{"formula": "AuGeSb", "sg": "P2_13", "xc": "PET-OMat-S (machine-learned potential)", "longitudinal wave speed c_L in a polycrystal [km/s]": 3.175, "shear sound speed (polycrystalline) [km/s]": 1.380, "Θ_D (elastic) [K]": 163.3}
{"formula": "ordered ZrTiSi0.5Ge0.5", "sg": "Imma", "xc": "hybrid DFT (HSE06)", "longitudinal wave speed c_L in a polycrystal [km/s]": 6.286, "shear sound speed (polycrystalline) [km/s]": 3.425, "Θ_D (elastic) [K]": 436.1}
{"formula": "Ga4NSbPAs", "sg": "I-4", "xc": "PET-OMat-S (machine-learned potential)", "longitudinal wave speed c_L in a polycrystal [km/s]": 5.147, "shear sound speed (polycrystalline) [km/s]": 3.035, "Θ_D (elastic) [K]": 365.3}
{"formula": "HfNiZn2", "sg": "F-43m", "xc": "MACE-MPA-0 (machine-learned potential)", "longitudinal wave speed c_L in a polycrystal [km/s]": 4.202, "shear sound speed (polycrystalline) [km/s]": 1.946, "Θ_D (elastic) [K]": 265.3}
{"formula": "PdAl2", "sg": "Fm-3m", "xc": "PET-OMAD-S (machine-learned potential)", "longitudinal wave speed c_L in a polycrystal [km/s]": 5.897, "shear sound speed (polycrystalline) [km/s]": 2.925, "Θ_D (elastic) [K]": 379.9}
{"formula": "La2GaSi3", "sg": "Pmm2", "xc": "DFT (PBEsol)", "longitudinal wave speed c_L in a polycrystal [km/s]": 4.991, "shear sound speed (polycrystalline) [km/s]": 2.721, "Θ_D (elastic) [K]": 325.8}
{"formula": "TiCoRuCu", "sg": "F-43m", "xc": "MACE-MPA-0 (machine-learned potential)", "longitudinal wave speed c_L in a polycrystal [km/s]": 5.348, "shear sound speed (polycrystalline) [km/s]": 2.463, "Θ_D (elastic) [K]": 351.2}
{"formula": "MnFe2Co", "sg": "I4/mmm", "xc": "DFT (PBEsol)", "remark": "doubtful", "longitudinal wave speed c_L in a polycrystal [km/s]": 6.441, "shear sound speed (polycrystalline) [km/s]": 3.938, "Θ_D (elastic) [K]": 590.6}
{"formula": "Zn4Cd2Te5Se", "sg": "Cm", "xc": "DFT (PBEsol)", "longitudinal wave speed c_L in a polycrystal [km/s]": 3.601, "shear sound speed (polycrystalline) [km/s]": 1.860, "Θ_D (elastic) [K]": 202.0}
{"formula": "NaAuTe", "sg": "F-43m", "xc": "DFT (PBEsol)", "longitudinal wave speed c_L in a polycrystal [km/s]": 2.578, "shear sound speed (polycrystalline) [km/s]": 0.711, "Θ_D (elastic) [K]": 82.43}
{"formula": "LiPd2Cu9", "sg": "P-3m1", "xc": "DFT (r2SCAN)", "longitudinal wave speed c_L in a polycrystal [km/s]": 4.848, "shear sound speed (polycrystalline) [km/s]": 2.354, "Θ_D (elastic) [K]": 342.4}
{"formula": "Nb3Pd", "sg": "Pm-3n", "xc": "PET-OMat-S (machine-learned potential)", "longitudinal wave speed c_L in a polycrystal [km/s]": 5.205, "shear sound speed (polycrystalline) [km/s]": 2.483, "Θ_D (elastic) [K]": 319.7}
{"formula": "TaMnFeSn", "sg": "F-43m", "xc": "DFT (LDA)", "longitudinal wave speed c_L in a polycrystal [km/s]": 5.738, "shear sound speed (polycrystalline) [km/s]": 3.160, "Θ_D (elastic) [K]": 439.5}
{"formula": "InAlBP3", "sg": "Cm", "xc": "DFT (PBEsol)", "longitudinal wave speed c_L in a polycrystal [km/s]": 6.714, "shear sound speed (polycrystalline) [km/s]": 3.822, "Θ_D (elastic) [K]": 479.1}
{"formula": "Ta6CuSn", "sg": "Pm-3", "xc": "SevenNet-0 (machine-learned potential)", "longitudinal wave speed c_L in a polycrystal [km/s]": 4.335, "shear sound speed (polycrystalline) [km/s]": 1.926, "Θ_D (elastic) [K]": 246.9}
{"formula": "ordered Ta0.25Nb0.75Pd2", "sg": "C2/m", "xc": "DFT (PBEsol)", "longitudinal wave speed c_L in a polycrystal [km/s]": 5.372, "shear sound speed (polycrystalline) [km/s]": 2.736, "Θ_D (elastic) [K]": 368.0}
{"formula": "ordered NaBr0.75I0.25", "sg": "Pm-3m", "xc": "PET-OMAD-S (machine-learned potential)", "longitudinal wave speed c_L in a polycrystal [km/s]": 3.188, "shear sound speed (polycrystalline) [km/s]": 1.814, "Θ_D (elastic) [K]": 197.8}
{"formula": "MnFeSn2", "sg": "Fm-3m", "xc": "PET-OMat-S (machine-learned potential)", "longitudinal wave speed c_L in a polycrystal [km/s]": 4.005, "shear sound speed (polycrystalline) [km/s]": 1.800, "Θ_D (elastic) [K]": 242.5}
{"formula": "Ca2Al3", "sg": "Immm", "xc": "DFT (PBEsol)", "longitudinal wave speed c_L in a polycrystal [km/s]": 6.286, "shear sound speed (polycrystalline) [km/s]": 3.657, "Θ_D (elastic) [K]": 418.8}
{"formula": "AlN", "sg": "F-43m", "xc": "DFT (PBEsol)", "longitudinal wave speed c_L in a polycrystal [km/s]": 10.56, "shear sound speed (polycrystalline) [km/s]": 6.072, "Θ_D (elastic) [K]": 917.2, "observed": "AlN (P63mc): transverse speed of sound 6.27 km/s (ceramic, density 3.23 g/cm3); AlN (wurtzite, P63mc): longitudinal speed of sound 11354 m/s, Debye temperature 1150 K"}
{"formula": "Y3SnAs4", "sg": "Pm-3m", "xc": "DFT (PBEsol)", "longitudinal wave speed c_L in a polycrystal [km/s]": 4.770, "shear sound speed (polycrystalline) [km/s]": 2.674, "Θ_D (elastic) [K]": 307.3}
{"formula": "D03 Mg3Y", "sg": "Fm-3m", "xc": "DFT (r2SCAN)", "longitudinal wave speed c_L in a polycrystal [km/s]": 5.470, "shear sound speed (polycrystalline) [km/s]": 3.277, "Θ_D (elastic) [K]": 372.5}
{"formula": "ordered Sn0.25Si0.625Ge0.125", "sg": "Pm", "xc": "PET-OMAD-S (machine-learned potential)", "longitudinal wave speed c_L in a polycrystal [km/s]": 5.357, "shear sound speed (polycrystalline) [km/s]": 2.979, "Θ_D (elastic) [K]": 344.2}
{"formula": "ordered Ta2.5Nb1.5Pt", "sg": "Amm2", "xc": "DFT (PBEsol)", "longitudinal wave speed c_L in a polycrystal [km/s]": 4.353, "shear sound speed (polycrystalline) [km/s]": 1.921, "Θ_D (elastic) [K]": 250.9}
{"formula": "Al5InSbAs5", "sg": "Cm", "xc": "DFT (PBEsol)", "longitudinal wave speed c_L in a polycrystal [km/s]": 4.969, "shear sound speed (polycrystalline) [km/s]": 2.751, "Θ_D (elastic) [K]": 310.6}
{"formula": "AlGaB2Sb3As", "sg": "Pm", "xc": "DFT (PBEsol)", "longitudinal wave speed c_L in a polycrystal [km/s]": 5.079, "shear sound speed (polycrystalline) [km/s]": 2.986, "Θ_D (elastic) [K]": 353.7}
{"formula": "LiPtAl2", "sg": "Fm-3m", "xc": "PET-OMAD-S (machine-learned potential)", "longitudinal wave speed c_L in a polycrystal [km/s]": 4.928, "shear sound speed (polycrystalline) [km/s]": 2.545, "Θ_D (elastic) [K]": 354.1}
{"formula": "ordered BaSn0.25Ge0.75O3", "sg": "P1", "xc": "DFT (PBEsol)", "longitudinal wave speed c_L in a polycrystal [km/s]": 4.052, "shear sound speed (polycrystalline) [km/s]": 2.102, "Θ_D (elastic) [K]": 272.2}
{"formula": "V9TiRe2", "sg": "Cmmm", "xc": "DFT (PBEsol)", "longitudinal wave speed c_L in a polycrystal [km/s]": 5.752, "shear sound speed (polycrystalline) [km/s]": 2.574, "Θ_D (elastic) [K]": 364.5}
{"formula": "MoNbW2C2", "sg": "Pm", "xc": "DFT (PBEsol)", "longitudinal wave speed c_L in a polycrystal [km/s]": 6.393, "shear sound speed (polycrystalline) [km/s]": 3.621, "Θ_D (elastic) [K]": 514.7}
{"formula": "ScAgCuMg", "sg": "F-43m", "xc": "SevenNet-l3i5 (machine-learned potential)", "longitudinal wave speed c_L in a polycrystal [km/s]": 4.287, "shear sound speed (polycrystalline) [km/s]": 2.006, "Θ_D (elastic) [K]": 257.7}
{"formula": "InGa3Al2P6", "sg": "Pmm2", "xc": "DFT (PBEsol)", "longitudinal wave speed c_L in a polycrystal [km/s]": 6.221, "shear sound speed (polycrystalline) [km/s]": 3.526, "Θ_D (elastic) [K]": 422.8}